Calculated properties

Sc2MgInN (space group P4/mmm, no. 123) | r²SCAN | mean Bader basin volume V_Bader of Sc 11.7 Å^3 | mean Bader basin volume V_Bader of Mg 5.9 Å^3 | mean Bader basin volume V_Bader of In 40.4 Å^3 | mean Bader basin volume V_Bader of N 16.5 Å^3
Fr3VCl6·4H2O (space group Immm) | r2SCAN+U | magnetic moment on the vanadium atom 1.54 Bohr magnetons
KCaNpCl6 (space group P-31c, no. 163) | r2SCAN+rVV10 | net magnetic moment μ 0.0 μ_B/atom
MgIr3 (space group Imm2, no. 44) | r²SCAN | 44 component of the elastic stiffness tensor in Voigt notation 118 GPa | 55 component of the elastic stiffness tensor in Voigt notation 141 GPa | 66 component of the elastic stiffness tensor in Voigt notation 102 GPa
Co3Ir5 (space group Cmmm, no. 65) | r²SCAN | V/N 13 Å^3/atom
SrPdPtBi2 (space group P21/m, no. 11) | r2SCAN+rVV10 | width of the hyperbolic frequency range 0.00 eV | absorptive part ε_2 of the interband dielectric function averaged from 800 to 2500 nm 36
CaMg14ZnO16 (space group P4/mmm, no. 123) | r²SCAN | K/μ 1.32 | compressional wave velocity 9.31 km s⁻¹ | shear-wave speed c_s 5.72 km s⁻¹ | average speed of sound 6.31 km s⁻¹ | Debye temperature θ_D 883 K | minimum lattice thermal conductivity κ_min 2.5 W m⁻¹ K⁻¹
C10H6N8 (space group P21/c, no. 14) | r2SCAN+rVV10 | formation enthalpy 0.2 eV/atom
Ag4In (space group Fdd2, no. 43) | r²SCAN | Ag 4d orbital occupancy per atom 9.8 | mean energy of the filled silver 4d states measured from the Fermi level -4.93 eV | In 5s orbital occupancy per atom 1.4 | mean energy of the filled indium 5s states measured from the Fermi level -5.84 eV | In 5p orbital occupancy per atom 2.7 | mean energy of the filled indium 5p states measured from the Fermi level -3.09 eV
YCoC (space group P42/mmc, no. 131) | r²SCAN | highest spin moment in any atom-centred sphere 1.34 Bohr magnetons | min E(other magnetic orders) − min E(altermagnetic orders) -145 meV per magnetic atom
Rb2HgPb (space group Cmcm, no. 63) | r²SCAN | electric field gradient V_zz at Rb -1.78 ×10²¹ V/m² | η_Q(Rb) 0.58 | absolute value of eQV_zz/h at the rubidium nucleus 5.74 MHz | frequency of the uppermost Rb NQR line 3.03 MHz | electric field gradient V_zz at Pb -25.1 ×10²¹ V/m² | η_Q(Pb) 0.38
Co3(BO3)2 (space group P21212, no. 18) | r2SCAN+U | electron effective mass along b 4.8 m_e
BaMg2Sn2 (space group P4/nmm, no. 129) | r²SCAN | real permittivity ε′ at 633 nm 12 | imaginary part of the dielectric constant at a wavelength of 633 nm 22
LaBi3Mn4O12 (space group Pm, no. 6) | r2SCAN+U | hole effective mass at 9° from [101] 1.4 m_e | hole effective mass at 14° from [10−1] 2.8 m_e | hole effective mass along the b axis 2.9 m_e
HfPdAl (space group Pnma, no. 62) | r²SCAN | mean Bader basin volume V_Bader of Hf 14.8 Å^3 | mean Bader basin volume V_Bader of Pd 28.3 Å^3 | mean Bader basin volume V_Bader of Al 8.9 Å^3
Ca3Ir2Zn (space group R-3c) | r²SCAN | product of resistivity and electron mean free path along the least favourable axis 51.3 ×10⁻¹⁶ Ω m²